| compound | symmetry | method | transverse acoustic velocity v_T in polycrystalline form [km s⁻¹] | elastic Debye temperature θ_D [K] |
|---|---|---|---|---|
| Nb4Co5NiAl2 | Amm2, orthorhombic | DFT (PBEsol) | 3.363 | 477.8 |
| Mg4SnGe3N8 | P1, triclinic | PET-OMAD-S (machine-learned potential) | 4.080 | 585.7 |
| RbKBa4Bi2O10 | C2/m | MACE-MPA-0 (machine-learned potential) | 2.242 | 275.1 |
| Pb6Te3SeBr4 | P1, triclinic | PET-MAD-S 1.6 (machine-learned potential) | 1.140 | 112.2 |
| Zr3TiAu4In8 | I4/mmm, tetragonal | SevenNet-0 (machine-learned potential) | 1.162 | 142.4 |
| Sc2Zr2Se3S3 | Pm | r2SCAN meta-GGA | 2.942 | 338.9 |
| ScAl2In3N6 | P31m, trigonal | PET-MAD-S 1.6 (machine-learned potential) | 3.639 | 508.5 |
| Pt4Te3Se5 | Pm | PET-OMAD-S (machine-learned potential) | 1.704 | 204.5 |